Calculated properties

## ReMo₃S₆Se₂ in Cm, neutral molybdenum self-interstitial (Moᵢ), 24 atoms per supercell, pure elements as reference
r2SCAN+D3(BJ) results
remark: doubtful: the cells may differ in a second way, such as a distortion that only some of them made, so their differences needn't come from the stated change
defect formation enthalpy ΔHf: 1.26 eV